DFT results

| Formula | Symmetry | Functional | Remark | Formation energy [eV/atom] |
|---|---|---|---|---|
| HfS2Se2W | No. 8 | r2SCAN+rVV10 | - | -1.02 |
| Al2O6PbZr | No. 155 | HSE06 | - | -2.60 |
| BaGa4Sr | No. 10 | LDA | doubtful: it includes the strain energy of another functional's geometry | -0.56 |
| Br2CSe4 | No. 33 | HSE06 | doubtful: it includes the strain energy of another functional's geometry | 0.14 |
| Co2Pt | No. 227 | BEEF-vdW | - | -0.01 |
| Ba2NiAg3Si2 | P3m1 | r2SCAN | - | -0.20 |
| Cd2Se3Sn2Te | No. 12 | WC | - | -0.44 |
| Al5As2N2P | No. 44 | r2SCAN | - | -0.78 |